Simulation summary

## bare Ru(0001) vs. a-SiO2 (4.1 OH/nm²), initial uptake of tricarbonyl(trimethylenemethane)ruthenium after the inhibitor benzenethiol (100 Pa; a full layer wherever it stays), precursor pressure of 10 Pa
transition-state theory on optB88-vdW//r²SCAN+rVV10 (no better than guessing on published processes) results
remark: r2SCAN+rVV10 missed its lab check on sticking probabilities; first steps on ideal surfaces, not a film's selectivity; one patch of a glass that a learned potential made; the limits are for a further step that takes 1 s or no time; the reference surface relaxed to a lower form; the slab has a lower form; this approach missed its lab check on selectivity; uptake on Ru(0001) is rough
lower bound on the base-10 logarithm of the uptake rate on Ru(0001) relative to SiO2 at 250 °C: -3.0
lower bound on the base-10 logarithm of the uptake rate on Ru(0001) relative to SiO2 at 350 °C: -2.4
upper limit of log10 of the uptake rate on Ru(0001) over that on SiO2 at 250 °C: -0.7
upper limit of log10 of the uptake rate on Ru(0001) over that on SiO2 at 350 °C: 1.5